| formula | symmetry | system | functional | result | expt. |
|---|---|---|---|---|---|
| Ni3In2S2 | R-3m | - | r²SCAN | volume 16 Å^3/atom | - |
| Li2MgAl2S5 | P21, monoclinic | - | G₀W₀@r²SCAN | calculated lowest direct G₀W₀ quasiparticle gap including SOC 5.93 eV; calculated difference between the direct and fundamental band gaps (G0W0+SOC) 0.00 eV | - |
| α-P4S4 | C2/c | - | HSE | calculated bandgap 2.9 eV | - |
| alpha-tungsten monoboride | - | - | r²SCAN | shear modulus 221 GPa; elastic modulus 551 GPa | WB (β, orthorhombic Bf CrB-type, Cmcm): Young's modulus 608 GPa |
| CuZn7Al7SnP8S8 | R3m, rhombohedral | - | r²SCANh | calculated bandgap 1.8 eV | - |
| KSc4Zr4Nb2C9F2 | R-3m, rhombohedral | - | r²SCAN+rVV10 | area fraction of the dominant facet family in the Wulff shape 66 %; elongation ratio of the Wulff shape 1; sphericity (Wulff construction) 0.60; formation energy of a 5 nm nanoparticle -1.133 eV atom⁻¹ | - |
| BaSi2S5 | I-42d, tetragonal | - | HSE | calculated bandgap 3.9 eV | - |
| bismuthinite (Bi2S3) | Pnma | neutral Bi vacancy, Bi-rich | r²SCAN+rVV10 | E_form 3.0 eV | - |
| Hg2Ru2O7 | Fd-3m, cubic | - | r²SCAN | density 8.89 g/cc; signed distance to the hull of all other phases (positive above) -59 meV atom⁻¹; E_coh per atom 3.90 eV atom⁻¹ | - |
| YSe | P63/mmc | - | r²SCAN | E_f -2.0 eV atom⁻¹ | - |
| YHf2Ta4N8 | P2/m, monoclinic | - | r²SCAN | density 11.79 g/cc; E_coh per atom 7.30 eV atom⁻¹; DOS at E_F 0.102 per eV per atom | - |
| Ba2Cu2ThSe5 | C2/m | - | DD-r²SCANH with spin-orbit coupling | calculated bandgap 1.8 eV | - |
| Ba3Ca2Si2N6 | C2/c, monoclinic | - | r²SCAN | density 4.69 g/cc; signed distance to the hull of all other phases (positive above) -35 meV atom⁻¹; E_coh per atom 4.95 eV atom⁻¹ | - |
| Ba7Mg2Au10 | Immm, orthorhombic | - | r²SCAN | volume 30 Å^3/atom | - |
| Cs6Ag3Ta2SbTe12 | Fddd, orthorhombic | - | r²SCANh | E_f -0.8 eV atom⁻¹ | - |
| MnAlN2 | I-42d, tetragonal | - | r²SCAN | bulk modulus K 181 GPa | - |
| LaIr2Ga3 | P6/mmm, hexagonal | - | r²SCAN | E_f -0.6 eV atom⁻¹ | - |
| NaTaN2 | I-42d, tetragonal | - | HSE | calculated bandgap 3.8 eV | - |
| NaAgBeSiS4 | I-4 | - | r²SCAN | density 3.13 g/cc; signed distance to the hull of all other phases (positive above) 22 meV atom⁻¹ | - |
| SrMn15TeS15 | Cm, monoclinic | - | HSE | total magnetic moment per atom 0.2 Bohr magnetons per atom | - |
| Ba3GeO(01-15) surface | R-3, rhombohedral | - | r²SCAN | work function Φ 2.4 eV | - |
| Sc12Co6In | Im-3, cubic | - | r²SCAN | volume 19 Å^3/atom | - |
| La9Ta2PoO21 | P1, triclinic | - | r²SCANh | signed distance to the hull of all other phases (positive above) 8 meV atom⁻¹ | - |
| Cd3BeTe4 | I-42m, tetragonal | - | r²SCAN+rVV10 | volume 31 Å^3/atom | - |
| ErScNi | Pnma | - | r²SCAN | bulk modulus K 75 GPa | - |
| B2SO6 | C2/m | - | HSE | calculated bandgap 8.1 eV | - |
| NaW3C2N2 | P63/mmc | - | r²SCAN | total magnetic moment per atom 0.0 Bohr magnetons per atom | - |
| Hf2W3Re | R-3m | - | r²SCAN | total magnetic moment per atom 0.0 Bohr magnetons per atom | - |
| Ti3C2As | P63/mmc, hexagonal | - | r²SCAN | total magnetic moment per atom 0.0 Bohr magnetons per atom | - |
| NaSrSb | P-62m | - | HSE | calculated bandgap 1.6 eV | - |
| Cs5BiHfO3 | Cmc21, orthorhombic | - | r²SCAN+rVV10 | volume 37 Å^3/atom | - |
| YMnFeO4 | Pnma, orthorhombic | - | r²SCAN | largest site-resolved magnetic moment 4.05 μ_B; magnetisation μ_0M 0.00 T; min(E_non-FM) − E_FM -168 meV per magnetic atom | - |